[HISS] N_3≡Ge configuration, Ge substituting for the dangling-bond Ga, near the interface of SiO₂ on the polar Al₀.₂₅Ga₀.₇₅N faces, 0.6 Å inside Al₀.₂₅Ga₀.₇₅N from interface 1, where its (0001) metal face meets SiO₂ (remark: one site in one model; includes a wider rearrangement of the stack; the same calculation in HSE06 missed its lab check): E(+2/+1) − EV, with EV of Al₀.₂₅Ga₀.₇₅N = 1.56 eV, E(+1/0) − EV, with EV of Al₀.₂₅Ga₀.₇₅N = 2.28 eV
[HISS] Se atom replacing the N of an N dangling bond backed by two Si, near the Si₃N₄ interface on polar Al₀.₂₅Ga₀.₇₅N faces, N-face (0001̄) Al₀.₂₅Ga₀.₇₅N/a-Si₃N₄ interface 2, 1.8 Å into the Si₃N₄ (remark: one site in one model; the glass itself may hold the carrier; the same calculation in HSE06 missed its lab check): E(+2/+1) − EV, with EV of Al₀.₂₅Ga₀.₇₅N = 0.83 eV